At the HSE level, Zn₆SiO₈ (#8) shows a computed energy band gap of 2.2 eV.

According to the Bethe-Salpeter equation (on r2SCAN's bands), AsNS₂F₆ (#12) has a ΔEST of 914.2 meV, a BSE-calculated electron–hole binding energy of the lowest-lying spin-singlet exciton of 3.457 eV and a first bright exciton energy above S1 of 2623 meV.

According to r²SCAN, LiNbWO6 (R3) has a heat of formation of -2.6 eV per atom.

At the r2SCAN+rVV10 level, SrPbCl₄ (#31) shows a min. optical phonon freq. of 28 cm^-1 and a frequency of the highest phonon mode of 240 cm^-1.